According to r2SCAN+rVV10, HF-dosed fluorinated α-Al2O3(0001), 15.3 bridging F/nm² before dosing and 4.4 HF/nm² adsorbed (periodic surface cell, 1.37 nm² in area) (remark: a rebuilt layer, which a real surface needn't reach; from a provisional projection) has an average ICOHP per intact back bond to F or O prior to modification, for surface Al subsequently coordinated by 1 added F of -4.71 eV and an average ICOHP per intact back bond to F or O on the modified surface, for surface Al coordinated by 1 added F of -5.04 eV. At the r2SCAN+rVV10 level, fluorinated cubic bixbyite In2O3(111) (initial bridging F density 3.4 nm⁻²) at an adsorbed HF coverage of 4.5 nm⁻² (periodic surface cell, 1.78 nm² in area) (remark: a rebuilt layer, which a real surface needn't reach; from a provisional projection) shows an average ICOHP per intact back bond to F or O prior to modification, for surface In subsequently coordinated by 1 added F of -3.24 eV and an average ICOHP per intact back bond to F or O on the modified surface, for surface In coordinated by 1 added F of -3.43 eV. According to r2SCAN+rVV10, fluorinated monoclinic HfO2(001), with 7.6 bridging F per nm², after adsorbing 5.7 HF per nm² (1.05 nm² cell) (remark: a rebuilt layer, which a real surface needn't reach; from a provisional projection; the starting surface has a lower form) has an average ICOHP per intact back bond to F or O prior to modification, for surface Hf subsequently coordinated by 1 added F of -4.71 eV and an average ICOHP per intact back bond to F or O on the modified surface, for surface Hf coordinated by 1 added F of -4.20 eV. At the r2SCAN+rVV10 level, rutile SnO2(110) fluorinated to 4.7 terminal and 4.7 bridging F/nm² and then modified by replacing 3.1 O/nm² at 2 F per O removed (periodic surface cell, 1.29 nm² in area) (remark: a rebuilt layer, which a real surface needn't reach; from a provisional projection; sensitive to the slab's thickness) shows an average ICOHP per intact back bond to F or O prior to modification, for surface Sn subsequently coordinated by 1 added F of -4.58 eV and an average ICOHP per intact back bond to F or O on the modified surface, for surface Sn coordinated by 1 added F of -4.70 eV. According to r2SCAN+rVV10, a rearranged fluorinated (10-10)-oriented wurtzite ZnO surface with F, after adsorption of 6.0 × 10¹⁴ HF molecules/cm² (periodic surface cell, 1.34 nm² in area) (remark: a rebuilt layer, which a real surface needn't reach; from a provisional projection) has a mean ICOHP of the intact back bonds to F, O before the modification (lifted surface Zn bonded to 3 F of the added atoms) of -1.76 eV and a mean ICOHP of the intact back bonds to F, O after the modification (lifted surface Zn bonded to 3 F of the added atoms) of -1.29 eV. According to r2SCAN+rVV10, fluorinated ZrO2(-111) (monoclinic, rearranged, with F) following O → 2 F substitution at 4.5 sites/nm² (periodic surface cell, 1.33 nm² in area) (remark: a rebuilt layer, which a real surface needn't reach; from a provisional projection) has an average ICOHP per intact back bond to F or O prior to modification, for surface Zr subsequently coordinated by 1 added F of -3.91 eV and an average ICOHP per intact back bond to F or O on the modified surface, for surface Zr coordinated by 1 added F of -4.14 eV.